Calculations on an O atom (bonded to 1 In, 1 Ga and 2 Zn; to 1 In, 2 Ga and 1 Zn without the defect; 3.66 Å from the defect) at interstitial H (charge -1; as a hydroxyl; nearest metals Ga at 2.4 Å, In at 2.5 Å, Zn at 2.6 Å, In at 2.6 Å and Ga at 3.5 Å) in amorphous InGaZnO4 (cooled at 3 K/ps) with LAK on r2SCAN geometries (remark: such values missed their lab check; a learned potential made the glass; metals trap two of the electrons, and in HSE06 such forms are almost never as stable as charge +1; includes a lasting rearrangement of the glass) yield a quadrupole coupling C_Q of ¹⁷O of -3.72 MHz.